1. Mg6SnO8 in Fm-3m: PBEsol mean electronic relative permittivity 3.269, long-wavelength refractive index (mean over directions) 1.808, birefringence (extraordinary less ordinary index) 0.000
2. Sc2TaNbGe2 in P-4m2, (001) surface, 22.1 Å film: vdW-DF-C09 density of states within about 0.2 eV of the Fermi level 0.890 states/eV per atom
3. Au5In in P2/m, no. 10, (110) surface plane, thickness t = 11.4 Å: PBEsol (remark: doubtful: the cells may differ in a second way, such as a distortion that only some of them made, so their differences needn't come from the stated change) work function 4.79 eV
4. YRh5SnP2 in P4/mmm, no. 123, neutral N(i) center, 36-atom host supercell, chemical potentials taken from the elemental phases: rMS-RPBEl (remark: doubtful: it includes the strain energy of another functional's geometry) defect formation energy 0.97 eV